Computed values

formula & space group & system & theory & remark & result \\
\hline
MoTeO6 & P-1 & interstitial Cu & r²SCAN & - & effective volume of one added copper atom 18.5 Å3; change in total cell magnetisation on addition of one copper atom 0.00 μB \\
trigonal Hf3LiScSe4Te4 & P3m1 & interstitial copper atom & r2SCAN+rVV10 & in a cell of 13 atoms & effective volume of one added copper atom 7.5 Å3 \\
wurtzite CdSe & - & interstitial copper atom & r2SCAN+rVV10 & - & effective volume of one added copper atom 16.3 Å3; change in total cell magnetisation on addition of one copper atom 0.00 μB \\
LiInHfZrS6 & C2/c & interstitial Cu & r2SCAN+rVV10 & - & effective volume of one added copper atom -2.3 Å3 \\
monoclinic In17Li3N18 & Pm & interstitial copper atom & r²SCAN & - & effective volume of one added copper atom 10.9 Å3 \\
NbVO5 & Pnma & interstitial Cu & r²SCAN & - & effective volume of one added copper atom 0.2 Å3; change in total cell magnetisation on addition of one copper atom 0.00 μB \\
monoclinic Mg5N8Tc2 & Pm & interstitial copper atom & r²SCAN & with one Mg atom pushed out of its site & effective volume of one added copper atom -4.2 Å3 \\
monoclinic Ge2O7Tl2 & C2/m & interstitial copper atom & r²SCAN & - & effective volume of one added copper atom 14.1 Å3; change in total cell magnetisation on addition of one copper atom 0.00 μB \\
monoclinic Hg4Li8PbSn3Te16 & Pm & interstitial copper atom & r2SCAN+rVV10 & with one Li atom pushed out of its site & effective volume of one added copper atom -0.4 Å3 \\
triclinic Mo2O11V2 & P-1 & interstitial copper atom & r²SCAN & - & effective volume of one added copper atom 4.4 Å3; change in total cell magnetisation on addition of one copper atom 1 μB \\
orthorhombic GeO4Pb & Pbcn & interstitial copper atom & r²SCAN & - & effective volume of one added copper atom 24.4 Å3; change in total cell magnetisation on addition of one copper atom 1 μB \\